Calculated properties

According to rVV10, triclinic CuC3NH4I in No. 2 has a theoretical direct gap Eg,dir of 1.167 eV.
At the HSE12s level, a (010)-oriented surface of monoclinic SnGe4Si in No. 8 (H-passivated thin film, t = 6.1 Å) shows a theoretical direct gap Eg,dir of 2.049 eV.
At the HSE06 level, a (100)-oriented surface of monoclinic KBiO2 in No. 15 (slab thickness = 12.8 Å) shows a theoretical direct gap Eg,dir of 3.018 eV.
At the HSE06 level, a (100)-oriented surface of tetragonal Rb2CdF2Cl2 in No. 139 (slab thickness = 6.9 Å) shows a theoretical direct gap Eg,dir of 4.924 eV.
At the HISS level, the (11-20) surface of CsLaTe2 in R3m (4.7 Å film) shows a theoretical direct gap Eg,dir of 3.270 eV.
At the HSE12 level, a (10-10)-oriented surface of hexagonal AgF (silver fluoride) in No. 194 (slab thickness = 13.2 Å) (remark: doubtful) shows a theoretical direct gap Eg,dir of 1.819 eV. In experiments on bulk AgF (Fm-3m), the smallest direct gap is 4.63 eV (single crystal, direct transition at zone centre).
At the HSE03 level, a (11-20)-oriented surface of hexagonal LaAuSn in No. 186 (slab thickness = 4.8 Å) shows a theoretical direct gap Eg,dir of 0.212 eV.
According to HISS, a (100)-oriented surface of orthorhombic RbCuO2 in No. 63 (slab thickness = 4.9 Å) has a theoretical direct gap Eg,dir of 4.205 eV.
According to HSE12s, the (11-20) surface of PdPbF6 in R-3m (11.0 Å film) has a theoretical direct gap Eg,dir of 3.963 eV.
At the HISS level, a (110)-oriented surface of monoclinic CuSnSbSe3 in No. 11 (slab thickness = 10.7 Å) shows a theoretical direct gap Eg,dir of 1.502 eV.
According to HSE06, a (100)-oriented surface of monoclinic ScCuSe2 in No. 12 (slab thickness = 12.5 Å) has a theoretical direct gap Eg,dir of 1.612 eV.
At the r2SCAN level, monoclinic BeCdHgTe3 in No. 8 shows a theoretical direct gap Eg,dir of 1.097 eV.